{"compound": "unsupported (101) nanosheet comprising 8 cationic layers of orthorhombic Pca21-HfO2", "system": "P ∥ c, both faces N-substituted with 1 × (2 N for 3 O) each per 36 Å² cell, faces named by the as-cut polarization", "method": "r2SCAN+rVV10", "remark": "not checked against measurements; the film left that phase as it relaxed, and what it became depends on the search; the bare film is only metastable", "oxygen-to-nitrogen exchange reaction energy of the bare film with NH3, evolving H2O, per 3 O replaced by 2 N (negative when favoured) [eV]": 4.057}
{"compound": "a free-standing (100) film of 6 cation layers cut from polar orthorhombic (Pca21) ZrO2", "system": "polar axis c, with 1 × (O replaced by 2 F) on each face per 26 Å² cell", "method": "r2SCAN on r2SCAN+rVV10 geometries", "remark": "not checked against measurements; the bare film is only metastable", "ΔE_rxn per O exchanged for 2 F (clean-slab reference, HF consumed, H2O formed, negative if favored) [eV]": -2.619}
{"compound": "a free-standing (010) film of 6 cation layers cut from polar orthorhombic (Pca21) Hf0.5Zr0.5O2", "system": "polar axis c, Hf and Zr in alternate planes, with 1 NH3 taken up on each face per 27 Å² cell", "method": "PBEsol on r2SCAN+rVV10 geometries", "remark": "not checked against measurements; the bare film is only metastable", "ΔE_ads per NH3 vs. the bare slab (exothermic if negative) [eV]": -1.526}